| compound | symmetry | system | method | result |
|---|---|---|---|---|
| Co2Pd | P-62m | Co_{Pd}^0, 36-atom host supercell | DFT-r2SCAN | mean outward NN displacement Δr around the defect -0.057 Å; greatest distance moved by any host atom 0.083 Å |
| Mg2NbIr | F-43m | (110)-oriented surface, 18.0 Å thick film | r²SCAN+rVV10 | work function Φ 3.93 eV |
| Sr3Ca4 | - | (101) film, ~9 Å thick ({710} of the parent cubic lattice) | rev-vdW-DF2 | near-Fermi-level density of states (DOS, window half-width ≈ 0.2 eV) 1.329 states/eV per atom |
| SrRuNiSi2 | I-4m2 | - | DFT-PBEsol | C33 103.8 GPa; C44 84.67 GPa; ν_VRH 0.208; longitudinal acoustic velocity (polycrystalline average) 5.665 km s⁻¹; transverse wave speed cT in a polycrystalline solid 3.441 km s⁻¹; Debye characteristic temperature from elastic data 441.6 K |